DFT results

We ran r2SCAN+SOC on Hf4ZnGaN2 [P-6m2] and found that its density of states within about 0.4 eV of the Fermi level is 0.293 states/eV per atom.

We ran rev-vdW-DF2 on Si substituting for Sb in Ba2Mg4Sn3Sb [P-4m2] (1 in 4) (remark: doubtful) and found that its density of states within about 0.4 eV of the Fermi level is 0.249 states/eV per atom.